Computed values

r²SCAN run on CaTa4S8 (P6_3/mmc, hexagonal) finished: formation energy per atom = -1.47 eV atom⁻¹
r2SCAN+U run on Bi6FeNb3O18 (P1, triclinic) finished: electron density-of-states effective mass = 5.5 m₀, 300 K effective density of conduction-band states NC = 3.2e+20 cm^-3, spacing of the two lowest conduction bands in the spin channel of the CBM = 0.07 eV, mh* = 5.3 m₀, valence band DOS mass = 6.2 m₀, effective DOS Nv (T = 300 K) = 3.9e+20 cm^-3
r²SCAN run on Y2CrZnC (P4/mmm, tetragonal) finished: N(EF) = 0.31 per eV per atom
r²SCAN run on La2Cu3AuGe4 (P-4m2) finished: ε″ (interband, 0.5 eV) = 76, ε″ (interband, 0.75 eV) = 45, ε″ (interband, 1 eV) = 27, ε″ (interband, 1.25 eV) = 18, ε″ (interband, 1.5 eV) = 15, ε″ (interband, 2 eV) = 20
r2SCAN+SOC run on Ca4SbBr5 (C2/m, monoclinic) finished: valence-band spin splitting = 0.00 meV, linear-in-k valence-band spin-splitting parameter = 0.00 eV Å, energy separation of the spin-split conduction bands = 0.00 meV, spin-splitting strength α in the conduction band = 0.00 eV Å
r²SCAN run on Cr4USe8 (R-3m) finished: mean net atomic charge of Cr from Bader analysis = 1.25 e, mean net atomic charge of U from Bader analysis = 1.97 e, mean net atomic charge of Se from Bader analysis = -0.87 e
r²SCAN run on Y3RhIr2 (P4/mmm, tetragonal) finished: mean net atomic charge of Y from Bader analysis = 1.67 e, mean net atomic charge of Rh from Bader analysis = -1.50 e, mean net atomic charge of Ir from Bader analysis = -1.75 e
r²SCAN run on Lu2TiO5 (C2/c, monoclinic) finished: absolute value of the nuclear quadrupole coupling constant of titanium = 29.8 MHz, position of the highest-frequency peak in the titanium NQR spectrum = 6.32 MHz